Calculated properties

Within r2SCAN, triclinic Fe$_2$Co$_3$Ni$_3$ in P-1, no. 2 is found to have a volume of 11.0 Å³ per atom.

Within PBEsol, rhombohedral Cd$_4$ZnSe$_2$Te$_3$ in R3m, no. 160 is found to have a volume of 30.5 Å³ per atom.